Calculated properties

* TiN(111), with a full layer of O in the places of the next N, and H on one O in three, reaction O-H* + TiCl4 → O-TiCl3* + HCl (first ligand exchange), 0.93 nm² cell: r²SCAN+rVV10 zero-point correction to the adsorption energy before reaction 0.01 eV
* bare Si(100) in the buckled-dimer p(2×2) phase, reaction Zr(NEtMe)4 → Zr(NEtMe)3* + NEtMe* (dissociative adsorption), 1.18 nm² supercell: r²SCAN+rVV10 zero-point correction to the adsorption energy before reaction 0.05 eV, zero-point correction to the reaction energy (from the separated reactants to the product) 0.04 eV